First-principles data

According to r2SCAN shifted to the HSE06 gap, Cu2WO5 (C2/m) has a refractive index at long wavelengths of 2.04, an electronic permittivity of 4.14, a refractive index at 589 nm of 2.11, a birefringence at long wavelengths of 0.061, a birefringence at 589 nm of 0.070 and a Abbe number of 16.
At the r²SCAN level, B2HfO6Sn (R-3, rhombohedral) shows an electrons per atom (filled shells, Hf 5d) of 1.7, a band centre from the valence band top (filled shells, Hf 5d) of -4.78 eV, an electrons per atom (filled shells, Sn 5s) of 1.9, a band centre from the valence band top (filled shells, Sn 5s) of -3.67 eV, an electrons per atom (filled shells, Sn 5p) of 0.8 and a band centre from the valence band top (filled shells, Sn 5p) of -4.03 eV.
According to r²SCAN, NpO3Ra (Imma, orthorhombic) has an electron density of states mass of 4.0 m_e, an effective density of conduction states at 300 K of 2e+20 per cm³, a distance to the next conduction band of its spin of 0.00 eV, a hole mass of 11 m_e, a hole density of states mass of 16 m_e and an effective density of valence states at 300 K of 1.5e+21 per cm³.
According to r²SCAN, ScInO3 (R-3) has a quadrupole coupling size (In) of 77.6 MHz, a highest NQR line (In) of 12.9 MHz, a field gradient Vzz (O) of -4.05 ×10²¹ V/m², a field gradient's asymmetry (O) of 0.81, a quadrupole coupling size (O) of 2.51 MHz and a highest NQR line (O) of 0.684 MHz.
At the r²SCAN level, Sc2CoPt3Si4 (P-4m2) shows a quadrupole coupling size (Co) of 44.6 MHz and a highest NQR line (Co) of 9.57 MHz.
At the r²SCAN level, AlCu2Mg (P63/mmc, hexagonal) shows a formation energy of -0.2 eV/atom.
At the r²SCAN level, Nb12Pt3Rh (Pmmm, orthorhombic) shows an interband ε2 (0.5 eV) of 119, an interband ε2 (0.75 eV) of 89, an interband ε2 (1 eV) of 62, an interband ε2 (1.25 eV) of 51, an interband ε2 (1.5 eV) of 50 and an interband ε2 (2 eV) of 35.
According to r2SCAN+U, CoMnO6Se (C2/c, monoclinic) has a bulk modulus of 180 GPa.
At the r2SCAN+rVV10 level, SnTe5Y6 (C2/m, monoclinic) shows a states at the Fermi level per eV per atom of its element (Y 4d) of 0.78, a states at the Fermi level per eV per atom of its element (Sn 5s) of 0.005, a states at the Fermi level per eV per atom of its element (Sn 5p) of 0.11, a states at the Fermi level per eV per atom of its element (Te 5s) of 0.006 and a states at the Fermi level per eV per atom of its element (Te 5p) of 0.074.
At the r2SCAN shifted to the HSE06 gap + SOC level, I-AuBr (I41/amd, tetragonal) shows a refractive index at 589 nm (across c) of 2.53 and a refractive index at 589 nm (along c) of 2.75.
At the r²SCAN level, AgCu3 (C2/m, monoclinic) shows an elastic constant (C46) of -8.2 GPa.
At the r2SCAN+rVV10 level, Ba5La3Te8 (R-3m, rhombohedral) shows a calculated band gap with spin-orbit coupling of 0.00 eV.